Simulation summary

C10H7F2MnO2 [P-1] was studied in r²SCAN+rVV10 shifted to the HSE06 gap, where its photon energy at which the direct absorption coefficient reaches 1 μm⁻¹ equals 4.81 eV, its theoretical E_onset − Eg equals 0.14 eV, its photon energy at which the direct absorption coefficient reaches 10 μm⁻¹ equals 5.62 eV, its absorption coefficient at 589 nm from direct transitions equals 0.00 per μm and its η_max of an ideal 0.5 μm thick solar cell (direct transitions only) equals 0.0 %.
Within r2SCAN, Al5Pd4Ti [P4/mmm] is found to have a worst-axis resistivity scaling figure of merit ρ0 × λ of 15.2 ×10⁻¹⁶ Ω m².
Within r2SCAN, IrNi3 [Pnma] is found to have an elastic tensor component C11 of 431 GPa, an elastic tensor component C12 of 146 GPa, an elastic tensor component C13 of 175 GPa, an elastic tensor component C22 of 442 GPa, an elastic tensor component C23 of 131 GPa and an elastic tensor component C33 of 423 GPa.
Within r2SCAN, Y3Ru [Pnma] is found to have a shear modulus μ of 28.0 GPa, a modulus of elasticity in tension of 72.9 GPa, a Poisson ratio of 0.30, a theoretical density of 5.69 g/cm^3, an inverse volume compressibility of 61.8 GPa and a universal anisotropy index A^U of 0.21.
Ce5SrP6 [C2/m] was studied in r²SCAN+rVV10, where its Sr-site Vzz equals -0.16 ×10²¹ V/m², its electric field gradient asymmetry η at the strontium nucleus equals 0.90, its Sr NQCC (absolute value) equals 1.15 MHz and its highest nuclear quadrupole resonance frequency of strontium equals 0.179 MHz.
Within r2SCAN, SnGa2Au2La [P-3m1] is found to have a hyperbolic window width of 0.00 eV and a ⟨ε2^inter⟩ (800–2500 nm) of 52.
RhIn3Rb3O8 [R-3m] was studied in r2SCAN, where its valence-band effective DOS at 300 K equals 2.2e+20 per cm³, its energy separation to the next valence band of the same spin equals 0.00 eV and its ΔE to VB top of opposite spin equals 0.21 eV.
Within r2SCAN, ZnSc4N2S [P-6m2] is found to have an average partial charge on zinc by Bader partitioning of -1.32 e, an average partial charge on scandium by Bader partitioning of 1.67 e, an average partial charge on nitrogen by Bader partitioning of -1.98 e and an average partial charge on sulfur by Bader partitioning of -1.40 e.
OsLu2LiO6 [P21/c] was studied in r2SCAN, where its maximum spin moment within an atomic sphere equals 1.35 Bohr magnetons and its energy of the most stable non-altermagnetic spin configuration with respect to the most stable altermagnetic one equals -0.8 meV per magnetic atom.
Within r2SCAN, AgHgC2O6 [C2/c] is found to have a NN C–O separation of 1.28 Å, a NN Ag–O separation of 2.14 Å and a NN Hg–O separation of 2.26 Å.
Am3GaO6 [Cmc21] was studied in r2SCAN, where its americium 5f occupation number per atom equals 6.2, its VBM-referenced center of mass of the occupied Am 5f partial DOS equals -1.00 eV, its oxygen 2p occupation number per atom equals 4.8 and its VBM-referenced center of mass of the occupied O 2p partial DOS equals -4.28 eV.
LaPdGe3 [P2/m] was studied in r2SCAN, where its Pd NQCC (absolute value) equals 78.8 MHz and its highest nuclear quadrupole resonance frequency of palladium equals 23.6 MHz.
Within r2SCAN, AlZnCsF6 [Imma] is found to have an electron effective mass along b of 0.50 m0, an effective electron mass in the c direction of 0.53 m0 and an electron effective mass along the a axis of 0.53 m0.
Fr8CmO6 [P-1] was studied in r²SCAN+rVV10, where its atomic volume equals 29.8 Å³ per atom.
Tl2BaIrO6 [Pmn21] was studied in r2SCAN, where its net magnetic moment μ equals 0.11 μ_B/atom.
Within r²SCAN+U, CuCo3(PO4)4 [Pm] is found to have an electron DOS effective mass of 6.8 m0, an effective density of states at the conduction band edge at 300 K of 4.5e+20 per cm³, an energy separation to the next conduction band of the same spin of 0.40 eV, a hole mass of 3.5 m0, a density-of-states mass md* for holes of 4.3 m0 and a valence-band effective DOS at 300 K of 2.2e+20 per cm³.
RuCrSrP2 [I-4m2] was studied in r2SCAN, where its average partial charge on strontium by Bader partitioning equals 1.44 e, its average partial charge on chromium by Bader partitioning equals 0.88 e, its average partial charge on ruthenium by Bader partitioning equals -0.27 e and its average partial charge on phosphorus by Bader partitioning equals -1.02 e.
Ta6LuCl18 [R-3] was studied in r²SCAN+rVV10, where its average Bader volume of Lu equals 13.3 Å^3, its average Bader volume of Ta equals 13.6 Å^3 and its average Bader volume of Cl equals 27.0 Å^3.
Within r2SCAN, GaPdCa [Pbcm] is found to have a L* of 82, an a* of 0.00, a CIELAB yellow-blue coordinate b* of 3 and a C* (CIELAB color) of 3.
Within GW (G0W0@r²SCAN), Be2GeSiAs4 [I-4] is found to have a theoretical smallest valence-to-conduction band separation at the same k-point of 1.97 eV, a quasi-particle pole strength at the valence band top of 0.79, a quasiparticle residue at the bottom of the conduction band of 0.79, a bandgap calculated with spin–orbit coupling (SOC) of 1.45 eV and a theoretical Eg^dir (with SOC) of 1.87 eV.
La6CoPd2 [P21/c] was studied in r2SCAN, where its lanthanum 5d occupation number per atom equals 2.2, its La 5d-band center vs. EF (occupied states) equals -1.51 eV, its lanthanum 4f occupation number per atom equals 0.1, its La 4f-band center vs. EF (occupied states) equals -1.57 eV, its cobalt 3d occupation number per atom equals 7.9 and its Co 3d-band center vs. EF (occupied states) equals -1.90 eV.
Within r2SCAN, RbCoH3 [P63/mmc] is found to have an atomic volume of 13.7 Å³ per atom.
Within r²SCAN+rVV10, VAlLa3Se7 [P63] is found to have an Al NQCC (absolute value) of 0.206 MHz, a highest nuclear quadrupole resonance frequency of aluminum of 0.062 MHz, a V-site Vzz of -0.39 ×10²¹ V/m², an electric field gradient asymmetry η at the vanadium nucleus of 0.00, a V NQCC (absolute value) of 0.487 MHz and a highest nuclear quadrupole resonance frequency of vanadium of 0.104 MHz.
ScFe4Al [F-43m] was studied in r²SCAN + SOC, where its orbital magnetic moment of scandium with spins along the a axis equals -0.003 Bohr magnetons and its orbital magnetic moment of iron with spins along the a axis equals 0.038 Bohr magnetons.